Calculated properties

rearranged form of bare monoclinic HfO2(001), then modified (O replaced by 2 F: 5.7 per nm²), recoil ejection of HfF4 from the surface, kick along the outward normal to the group HfF4 as a whole with ligands that it shared with its neighbours, which has 3 Hf-O and 3 F-Hf bonds to the surface and whose Hf lies 1.69 Å below the highest atom, 1.06 nm² cell at 0 K, one trajectory after a recoil of 11.91 eV / r²SCAN molecular dynamics (remark: may be off, as the trajectory didn't conserve energy well) / largest slab-atom displacement at the moment the ejected HfF4 comes clear: 1.34 Å
amorphous In-Ga mixed oxide with a molar In-to-Ga ratio of 1:2, O atom (bonded to 1 In and 2 Ga; 2.74 Å from the defect) at an O vacancy holding one H (charge -1; as H on metal; the missing O was bonded to 3 Ga; nearest metals Ga at 1.9 Å, Ga at 2.2 Å, Ga at 2.5 Å, Ga at 2.5 Å and Ga at 2.9 Å) / LAK on r²SCAN geometries (remark: such values missed their lab check; a learned potential made the glass; metals trap two of the electrons, and in HSE06 such forms are almost never as stable as charge +1; includes a lasting rearrangement of the glass) / electric quadrupole coupling constant C_Q of the O-17 nucleus: 4.94 MHz
amorphous Ga2O3, O atom (bonded to 3 Ga; 1.84 Å from the defect) at an O vacancy holding two H (charge +2; as one H on metal and a hydroxyl; the missing O was bonded to 3 Ga; nearest metals Ga at 1.9 Å, Ga at 2.3 Å, Ga at 2.5 Å, Ga at 2.7 Å and Ga at 2.9 Å) / DFT-r2SCAN (remark: not checked against measurements; a learned potential made the glass; without the cell's charged background, about 0.2 eV higher per unit of positive charge; with the core hole its sign may differ) / initial-state oxygen 1s core-electron binding energy minus its mean value in the film without defects: 0.64 eV / ΔEB(O 1s, initial state) with respect to the same site in the defect-free cell: 0.35 eV
GaN, Li_i–Fe_Ga pair, charge +1, spin 5/2, about Cs symmetry, nucleus: Ga with 4 N at 1.94 to 1.95 Å, 3.19 Å from the atom with the most spin, mean of 2 alike, the higher in isotropic coupling's size of 2 such / r²SCAN on HSE06 geometries (remark: the isotropic part lacks core polarization; in a test radical the isotropic part was over 25% off the all-electron value) / isotropic hyperfine parameter a(⁶⁹Ga): 7.18 MHz / Ga-69 dipolar hyperfine constant A_dip (A∥ = A_iso + 2A_dip): 1.04 MHz
cubic O3Y2, Zr_Y–Hf_Y pair, charge +1, spin 1/2, on the Y site with 6 O at a mean 2.28 Å and the Y site with 6 O at a mean 2.28 Å, about C1 symmetry, nucleus: Hf with 6 O at 2.09 to 2.13 Å, part of the defect, 4.04 Å from the atom with the most spin / DD-PBE0 on HSE06 geometries (remark: hardly checked against measurements for such a metal; the isotropic part lacks core polarization) / isotropic component of the ¹⁷⁷Hf hyperfine tensor: 16.6 MHz / ¹⁷⁷Hf dipolar HFC A_dip (A∥ = A_iso + 2A_dip): 0.29 MHz
Rh_i in a-SiBCN:H (8% H), q = -1, EF = Eg/2 above the VBM, average of the lowest-energy sites of all cells / PBEsol on r²SCAN geometries (remark: not checked against measurements; the glass is a bond-switching model; the guest binds to a flaw of the glass in some cells; the glass settled further in some cells) / solution energy referenced to bulk Rh: 0.29 eV / E_sol vs. isolated Rh atom: -6.38 eV
initially bare Rh(111), after adsorbing 1.3 Br per nm², reaction 1/2 Br2(g) → Br(surface), 0.75 nm² cell / RPBE//r²SCAN+rVV10 (remark: r2SCAN+rVV10 missed its lab check; its electronic state is in doubt; r2SCAN+rVV10's magnetism here may be an artefact) / mean reaction energy between zero coverage and this coverage: -1.58 eV
In-Ga-Zn oxide (amorphous, 2:1:1 metal atomic ratio), In atom (bonded to 6 O; 3.15 Å from the defect) at interstitial H (charge -1; as H on metal; nearest metals In at 1.8 Å, In at 1.9 Å, Zn at 2.7 Å, Zn at 3.0 Å and In at 3.2 Å) / DFT-r2SCAN (remark: such values missed their lab check, which had only other elements; a learned potential made the glass; usually not the lowest form at this charge) / QCC C_Q for In-115: -167 MHz / EFG tensor asymmetry: 0.79
amorphous In-Zn mixed oxide with a molar In-to-Zn ratio of 5:1, In atom (bonded to 5 O; 3.40 Å from the defect) at an O vacancy holding two H (charge 0; as two H on metals; the missing O was bonded to 2 In and 1 Zn; nearest metals Zn at 1.9 Å, In at 2.2 Å, In at 2.4 Å, Zn at 3.2 Å and In at 3.4 Å) / DFT-r2SCAN (remark: such values missed their lab check, which had only other elements; a learned potential made the glass; the structure isn't a minimum in HSE06) / QCC C_Q for In-115: -240 MHz / EFG tensor asymmetry: 0.55
single S atom inserted into amorphous Ti35Si22N43, not ZPE-corrected, lowest-energy site of one cell, surrounding Ti atoms at 2.43, 2.55, 2.58 and 2.61 Å / PBEsol on rescaled r²SCAN geometries (remark: not checked against measurements; a site's energy may be too low, if the glass itself settled; a learned potential made the glass) / solution energy Es per dissolved atom at the energetically preferred site, from S2 gas (spin S = 1): -3.24 eV
gaseous Os(C7H7O)(C5H5) (C7H7O has SMILES CC([O-])=C1C=CC=C1), from the crystal with space group P21/c, 4 formula units per primitive cell, hypothetical packing copied from the Ru analogue / rev-vdW-DF2 / permanent electric dipole moment (μ): 3.74 D / smallest harmonic vibrational wavenumber ν̃_min: 32 1/cm / mean distance between bonded osmium and carbon atoms: 2.196 Å
amorphous In-Zn mixed oxide with a molar In-to-Zn ratio of 1:1, O atom (neighbours Zn at 1.95 Å (which has 4 O), Zn at 1.98 Å (4 O), In at 2.17 Å (5 O), In at 2.21 Å (6 O)), pristine, quenched model 7, 1 eV broadening, energies calibrated against the measured ZnO peak / r²SCAN with half a core hole (remark: not checked against measurements; a learned potential made the glass) / O K-edge absorption cross section at the 1st of 3 peaks: 0.96 Mb / cross section at the 2nd of 3 maxima in the O K-edge NEXAFS: 1.13 Mb / O K-edge XANES peak cross-section (peak 3 of 3): 0.74 Mb
MgZnO2 (Pmc21), In on Mg's site, an ordered alloy, in the growth that favours it most, with chemical potentials relative to the elements of -0.02 eV for In and -2.87 eV for Mg / r²SCAN with HSE06 band edges (remark: the host itself is unstable; the chemical potentials are unsure; not checked against measurements) / formation energy (charge +1, Fermi level at VBM): -2.75 eV / formation energy (charge -1, Fermi level at VBM): 5.19 eV / formation energy with the Fermi level at midgap: -0.82 eV
vitreous La2Hf2O7, reaction La-O + H2O → La-OH + H-O of one molecule with one La-O bond, for one 2.42 Å bond chosen for a low-energy transition state, attacked La bonded to 6 O, leaving O bonded to 1 Hf and 2 La at 104° and 131° to that bond / rev-vdW-DF2 on r²SCAN+rVV10 geometries (remark: barely checked against measurements; a learned potential made the glass; other bonds change too; probably about 0.2 eV too low, to judge by coupled cluster on molecules; the search is unsure in glasses with a metal; next to no barrier is left with zero-point energy; the attacked bond doesn't fully break) / activation energy Ea from the lowest-energy pre-reaction state at the bond: 0.07 eV
single vanadium adatom on the fluorine-terminated (111) surface of silicon (one fluorine atom per top-layer atom) / rev-vdW-DF2 (remark: the same calculation in r2SCAN+rVV10 missed its lab check on metal adatoms; an idealized termination) / adatom adsorption energy, E_ads = E(slab+atom) − E(slab) − E(atom): -2.237 eV
product complex of the gas-phase abstraction Cu(P(CH3)3)(acac) + O → Cu(P(CH2)(CH3)2)(acac) + OH, triplet; acac: acetylacetonate / ωB97M-V//ωB97X-D3(BJ) (remark: not checked against measurements) / 298 K enthalpy referenced to the isolated reactants: -193.6 kJ mol⁻¹